Calculated properties

Ba2TiMnSe6 [P-3m1] / PBEsol / DOS near E$_{F}$ (about ±0.4 eV): 0.418 states/eV per atom / spin polarization near E$_{F}$: 6.04 % / maximum local spin moment: 2.684 μB / magnetocrystalline anisotropy energy (MAE, easy axis positive): 0.036 meV/atom / MCA energy density (+ easy axis, − easy plane): 0.240 MJ/m³ / atomic orbital magnetic moment (most magnetic element): 0.042 μB
LaLuTa$_{2}$O$_{8}$ [P2, No. 3], W atom occupying a Ta lattice site ($\mathrm{W_{Ta}}$) (site 2 of 2), on 1 of 4 sublattice sites / r2SCAN / lattice parameter along the a axis: 5.189 angstrom / lattice parameter b: 5.604 angstrom / lattice parameter c: 5.349 angstrom / ⟨d$_{NN}$⟩ (dopant site, 6-fold coordination): 2.018 angstrom / volume change per atom: -0.486 %